First-principles data

compound	space group	functional	result
fluorite-type H2Lu	Fm-3m	PBEsol	density of states within about 0.2 eV of the Fermi level 0.191 states/eV per atom; mean Fermi velocity 7.204 10⁵ m/s; Drude plasma energy (mean over directions) 5.139 eV; resistivity times mean free path, ρλ (mean over directions) 13.71 10⁻¹⁶ Ω m²
AlCTa3	Pm-3m	PBEsol	bulk modulus 220 GPa